Simulation summary

1. Ga₄RhCa (Cmcm, #63): r2SCAN optical reflectivity R at 450 nm 59 %, optical reflectivity R at 550 nm 65 %, optical reflectivity R at 633 nm 66 %, optical reflectivity R at 650 nm 66 %
2. Ru₇Nb₄Ge₆ (Im3̄m, #229): r2SCAN optical reflectivity R at 450 nm 55 %, optical reflectivity R at 550 nm 60 %, optical reflectivity R at 633 nm 61 %, optical reflectivity R at 650 nm 61 %